Calculations on a Zn atom (bonded to 3 O; to 4 O without the defect; 3.09 Å from the defect) at an O vacancy (charge +2; the missing O was bonded to 1 In, 1 Ga and 1 Zn; nearest metals In at 1.8 Å, Zn at 2.1 Å, Ga at 2.5 Å, Zn at 2.8 Å and Zn at 3.1 Å) in reduced-density amorphous InGaZnO4 (ρ = 5.24 g cm⁻³) with LAK on r2SCAN geometries (remark: such values missed their lab check; a learned potential made the glass; includes a lasting rearrangement of the glass) yield a ⁶⁷Zn quadrupolar coupling constant C_Q of 48.4 MHz.